DFT results

With ωB97X-D3(BJ), we obtain for an intermediate of the vapour-phase ligand exchange TaI$_{5}$ + Al(N(CH$_{3}$)$_{2}$)3 -> Ta(N(CH$_{3}$)$_{2}$)I4 + Al(N(CH$_{3}$)$_{2}$)2I (singlet state, old and new bonds both present) a Ta–I separation for the bond that undergoes scission in the reaction of 2.85 angstrom, a Ta–I Mayer BO (bond cleaved in the reaction) of 0.76, an Al–N separation for the bond that undergoes scission in the reaction of 1.98 angstrom, an Al–N Mayer BO (bond cleaved in the reaction) of 0.58, a distance between the Ta and N atoms that become bonded in the reaction of 2.24 angstrom and a tantalum-nitrogen bond order from Mayer analysis for the bond that the reaction forms of 0.62.
With ωB97X-D3(BJ), we obtain for the protolysis transition state (TaI$_{5}$ + HN(CH$_{3}$)$_{2}$ → Ta(N(CH$_{3}$)$_{2}$)I4 + HI, gas phase) (singlet PES, step 1/2) a Ta–I separation for the bond that undergoes scission in the reaction of 4.06 angstrom, a Ta–I Mayer BO (bond cleaved in the reaction) of 0.22, a H–N separation for the bond that undergoes scission in the reaction of 1.07 angstrom, a H–N Mayer BO (bond cleaved in the reaction) of 0.75, a distance between the Ta and N atoms that become bonded in the reaction of 2.24 angstrom and a tantalum-nitrogen bond order from Mayer analysis for the bond that the reaction forms of 0.59.